Simulation summary

DFT (PBE) predicts that SnSi5C6 [P3m1] has a calculated band gap of 0.91 eV.
optB88-vdW gives SnCdSSe [Pm] (+3% biaxial strain in the (001) plane, other dimensions held) a calculated band gap of 0.00 eV.
Experiment gives In2Zn2S5 (hexagonal, three-packet polytype) an optical gap of 2.7 eV (single crystal). hybrid DFT (HSE06) gives In₂Zn₂S₅ [P-3m1] a calculated band gap of 1.04 eV.
In experiments on unstrained Te (P3121), the band gap is 0.33 eV (298 K). DFT (PBE) predicts that trigonal tellurium (uniaxially strained by +3.6% along [0001], zero transverse strain) has a calculated band gap of 0.00 eV.
DFT (r2SCAN) predicts that Au₃K₂ [Immm] (+1.2% biaxial strain parallel to (001)) has a calculated band gap of 0.00 eV.
DFT (PBE) predicts that ScGaN2 [R-3m] has a calculated band gap of 0.84 eV.
rSCAN predicts that AlBN₂ [P3m1] has a calculated band gap of 4.24 eV.
DFT (PBEsol) gives Fe₂PBr [R-3m] (under 3 GPa) a calculated band gap of 0.00 eV.